Simulation summary

compound	symmetry	system	observed	theory	remark	result
intermetallic TiCuGa₂	P4/mmm	(101)-oriented surface	-	DFT-r2SCAN	-	specific surface energy 1.76 J/m^2
copper tin arsenide (CuSn₂As₃)	Cc	-	-	r2SCAN, with independent particles	-	248 nm k value of the film 2.83; real part of the film's complex refractive index at 248 nm 2.01
In2Mo3O12	Pbcn	(100) surface	-	DFT-r2SCAN	-	E_vac − E_VBM 8.29 eV
vanadium indium aluminum carbide (V₄InAlC₂)	P6̄m2	-	-	DFT-r2SCAN	-	enthalpy of formation -0.50 eV/atom
zinc-blende BeSe	F-43m	-	-	r2SCAN+rVV10	-	net magnetic moment μ 0.00 μ_B/atom
NbTe2	P63mc	-	-	r2SCAN+D4	the magnetic order is undecided	net magnetic moment μ 0.00 μ_B/atom
TiP-type zirconium monophosphide	-	-	-	DFT-r2SCAN	-	enthalpy of formation -1.56 eV/atom
LuPt	Pnma	-	formation enthalpy = -236.8 kJ/mol (298 K, high temperature calorimetry)	DFT-r2SCAN	-	enthalpy of formation -1.38 eV/atom